{"compound": "a-HfO2 (6.7 OH/nm²)", "system": "F atom (bonded to B, and to Hf of the surface) of intact adsorbed BF3, adsorbate coverage of 0.84 per nm²", "method": "r2SCAN ΔSCF on r2SCAN+rVV10 geometries", "remark": "not checked against measurements; one small patch, and a learned potential made the glass; a bond of the surface opens", "core-level F 1s binding-energy shift (relative to F bonded to B in gaseous BF3) [eV]": -4.10, "initial-state part of the F 1s shift (relative to F bonded to B in gaseous BF3) [eV]": -1.79, "final-state (screening) part of the F 1s shift (relative to F bonded to B in gaseous BF3) [eV]": -2.31}
{"compound": "(101) surface of α-cristobalite SiO2 with Si-CH3 groups at a coverage of 4.9 nm⁻²", "system": "F atom (in ClF, which has no bond to the surface; bonded to Cl) of reacted ClF3 (split into ClF (with no bond to the surface), CH3F (with CH3 from the slab, with no bond to the surface) and F (on Si)), adsorbate coverage of 0.61 per nm²", "method": "HSE06 ΔSCF on r2SCAN+rVV10 geometries", "remark": "not checked against measurements; other products may be lower; less sure, as electrons probably drifted into a level that the hole pulls down", "core-level F 1s binding-energy shift (relative to F bonded to Cl in gaseous ClF3, the mean over its unlike such atoms) [eV]": -0.99}
{"compound": "hydroxylated α-Al2O3(0001) slab carrying 15.3 bridging OH groups per square nanometer of surface", "system": "F atom (bonded to Ge; accepting an H bond from O; one of 4 alike) of intact adsorbed GeF4, adsorbate coverage of 0.73 per nm²", "method": "PBEsol ΔSCF on r2SCAN+rVV10 geometries", "remark": "not checked against measurements", "core-level F 1s binding-energy shift (relative to F bonded to Ge in gaseous GeF4) [eV]": -3.85}
{"compound": "H–Si(100)(2×1) with one Si–H bond per dimer atom", "system": "F atom (bonded to Si of the surface; one of 2 alike) of reacted F2 (split into 2 × F (on Si)), adsorbate coverage of 0.85 per nm²", "method": "r2SCAN ΔSCF on r2SCAN+rVV10 geometries", "remark": "not checked against measurements; other products may be lower", "core-level F 1s binding-energy shift (relative to F bonded to F in gaseous F2) [eV]": -6.03, "initial-state part of the F 1s shift (relative to F bonded to F in gaseous F2) [eV]": -3.00, "final-state (screening) part of the F 1s shift (relative to F bonded to F in gaseous F2) [eV]": -3.03}
{"compound": "clean (111) surface of copper", "system": "F atom (bonded to Mo, and to Cu of the surface; one of 3 alike) of intact adsorbed MoF6, adsorbate coverage of 1.14 per nm²", "method": "RPBE ΔSCF on r2SCAN+rVV10 geometries", "remark": "not checked against measurements", "core-level F 1s binding-energy shift (relative to F bonded to Mo in gaseous MoF6, after adding the adsorbate-free surface's work function) [eV]": -4.62}
{"compound": "bare a-InGaZnO4", "system": "F atom (bonded to Mo, and to Zn of the surface) of intact adsorbed MoF6, adsorbate coverage of 0.86 per nm²", "method": "HSE06 ΔSCF on r2SCAN+rVV10 geometries", "remark": "not checked against measurements; one small patch, and a learned potential made the glass; partly dissociated, with a bond stretched by over 18%; a bond of the surface opens", "core-level F 1s binding-energy shift (relative to F bonded to Mo in gaseous MoF6) [eV]": -2.25}
{"compound": "O-precovered Ru(0001) (0.25 ML, hcp sites, 2×2)", "system": "F atom (bonded to B; one of 2 alike) of intact adsorbed BF3, adsorbate coverage of 0.99 per nm²", "method": "RPBE ΔSCF on r2SCAN+rVV10 geometries", "remark": "not checked against measurements", "core-level F 1s binding-energy shift (relative to F bonded to B in gaseous BF3, after adding the adsorbate-free surface's work function) [eV]": -4.34}
{"compound": "bare, unpassivated (100) TiN", "system": "F atom (in C4F5; bonded to C, and to Ti of the surface) of reacted hexafluorobutadiene (split into C4F5 (on Ti) and F (on Ti)), adsorbate coverage of 0.86 per nm²", "method": "PBEsol ΔSCF on r2SCAN+rVV10 geometries", "remark": "not checked against measurements; other products may be lower", "core-level F 1s binding-energy shift (relative to F bonded to C in gaseous C4F6, 1.35 Å from its heavy neighbour, after adding the adsorbate-free surface's work function) [eV]": -3.43}